First-principles data

compound & symmetry & system & functional & remark & highest zone-center phonon frequency [cm-1] \\
\hline
Cs3TlF4 & R3m & biaxially strained by +1% in the (0001) plane & PET-MAD-S 1.6 (machine-learned potential) & without LO-TO splitting & 222 \\
SrHfP2O8 & P-3m1 & - & GGA-PBEsol & without LO-TO splitting & 1192 \\
NbSi4C5 & P3m1 & - & GFN1-xTB (tight binding) & without LO-TO splitting & 810 \\
CdSbP & C2 & uniaxial [100] strain of +1.5%, laterally clamped & r²SCAN & without LO-TO splitting & 417 \\
In5AlP4As2 & P3m1 & - & r²SCAN & without LO-TO splitting & 428 \\
YNi4Ga & Cmmm & lattice fixed to that of YNi4Si & GGA-PBEsol & without LO-TO splitting & 348 \\
W5Mo4 & I4/mmm & biaxially strained by -3% in the (100) plane & PET-OMAD-S (machine-learned potential) & without LO-TO splitting & 265 \\
Pb5C4Ge & Cm & - & PET-OMAD-S (machine-learned potential) & without LO-TO splitting & 511 \\
In3NSb2 & I-4m2 & - & HSEsol & without LO-TO splitting & 349 \\
Zn4SSe3 & P-4m2 & - & GGA-PBEsol & without LO-TO splitting & 298 \\
BaSrAu2P2 & P-3m1 & - & HSE & without LO-TO splitting & 200 \\
Nb2C & P-3m1 & uniaxial strain ε = -1.2% along [0001] & GGA-PBEsol & without LO-TO splitting & 637 \\
BaCuP & I41md & - & PET-OMat-S (machine-learned potential) & without LO-TO splitting & 282 \\
V3Cr & P4/mmm & - & HISS & without LO-TO splitting & 353 \\
LaNiBi & F-43m & [001]–[110] shear strain: +2.4% & PET-OMat-S (machine-learned potential) & without LO-TO splitting & 132 \\
Au5Sn & R32 & - & CHGNet 0.3.0 (machine-learned potential) & without LO-TO splitting & 59 \\